First-principles data

crystal & case & theory & remark & result \\
\hline
O-covered Cu(111) at a coverage of 1.5 O atoms/nm², starting from the clean surface & reaction 1/2 O2(g) → O(surface), 0.66 nm² surface cell & r²SCAN+rVV10 & this method missed its lab check & ΔE_r averaged over coverage from 0 to this value -1.88 eV \\
O-covered Rh(100) at a coverage of 13.9 O atoms/nm², starting from the clean surface & reaction 1/2 O2(g) → O(surface), 1.15 nm² surface cell & RPBE//r²SCAN+rVV10 & r2SCAN+rVV10 missed its lab check; a rebuilt layer, which a real surface needn't reach & ΔE_r averaged over coverage from 0 to this value -1.18 eV; incremental reaction energy, averaged from 10.5 per nm² up to this coverage -0.72 eV \\
initially bare anatase TiO2(101), after replacing 5.2 O per nm² by S & reaction O(surface) + H2S(g) → S(surface) + H2O(g), 1.16 nm² surface cell & HSE06//r²SCAN+rVV10 & not checked against measurements & ΔE_r averaged over coverage from 0 to this value 0.26 eV; incremental reaction energy, averaged from 3.4 per nm² up to this coverage 0.28 eV \\
initially bare In2O3(111) slab in the bixbyite structure with 0.6 O/nm² removed and 2 Cl added in place of each & reaction O(surface) + 2 HCl(g) → 2 Cl(surface) + H2O(g), 1.78 nm² surface cell & rev-vdW-DF2//r²SCAN+rVV10 & not checked against measurements & ΔE_r averaged over coverage from 0 to this value -2.84 eV \\
diamond(100)(2×1) + 15.8 F/nm², adsorbed on the bare symmetric-dimer surface & reaction 1/2 F2(g) → F(surface), 1.01 nm² surface cell & rev-vdW-DF2//r²SCAN+rVV10 & r2SCAN+rVV10 missed its lab check on metals; r2SCAN+rVV10's magnetism here may be an artefact & ΔE_r averaged over coverage from 0 to this value -3.58 eV; incremental reaction energy, averaged from 11.9 per nm² up to this coverage -3.38 eV \\
rearranged form of fluorinated β-Ga2O3(010), with terminal F and bridging F, after replacing 2.2 O per nm² by 2 F each & reaction O(surface) + F2(g) → 2 F(surface) + 1/2 O2(g), 1.37 nm² surface cell & RPBE//r²SCAN+rVV10 & not checked against measurements; a rebuilt layer, which a real surface needn't reach & ΔE_r averaged over coverage from 0 to this value -3.71 eV \\
initially bare α-quartz SiO2(0001), closed by siloxane bridges, after replacing 2.8 O per nm² by 2 Cl each & reaction O(surface) + 2 HCl(g) → 2 Cl(surface) + H2O(g), 1.44 nm² cell & RPA@PBEsol//r²SCAN+rVV10 & not checked against measurements; a rebuilt layer, which a real surface needn't reach & ΔE_r averaged over coverage from 0 to this value 0.36 eV \\
β-Si3N4(0001) with 6.0 NH2 and 6.0 NH per nm², after replacing 6.0 NH2 per nm² by Br & reaction NH2(surface) + HBr(g) → Br(surface) + NH3(g), 1.50 nm² cell & r²SCAN+rVV10 & not checked against measurements & ΔE_r averaged over coverage from 0 to this value -0.29 eV; incremental reaction energy, averaged from 4.0 per nm² up to this coverage -0.16 eV \\